Calculated properties

| Formula | System | Method | Remark | Lower limit of log10 of the uptake rate on TiN(100) over that on Si3N4 (150 °C) | Lower limit of log10 of the uptake rate on TiN(100) over that on Si3N4 (250 °C) | Lower limit of log10 of the uptake rate on TiN(100) over that on Si3N4 (350 °C) | Upper limit of log10 of the uptake rate on TiN(100) over that on Si3N4 (150 °C) | Upper limit of log10 of the uptake rate on TiN(100) over that on Si3N4 (250 °C) | Upper limit of log10 of the uptake rate on TiN(100) over that on Si3N4 (350 °C) |
|---|---|---|---|---|---|---|---|---|---|
| uncovered TiN(100) vs. amorphous Si3N4 functionalized with NH2 at 4.3/nm² and NH at 4.3/nm² | initial uptake of tricarbonyl(trimethylenemethane)ruthenium after the inhibitor HCOOH (100 Pa; a layer with a one-molecule gap in each cell wherever it stays), precursor at 10 Pa | transition-state theory on r²SCAN+rVV10 (no better than guessing on published processes) | this method missed its lab check on sticking probabilities; first steps on ideal surfaces, not a film's selectivity; one patch of a glass that a learned potential made; the limits are for a further step that takes 1 s or no time; the slab has a lower form; this approach missed its lab check on selectivity; uptake on Si3N4 may be too low; uptake on TiN(100) may be too low | -3.2 | -3.1 | -2.9 | 5.8 | 4.3 | 3.3 |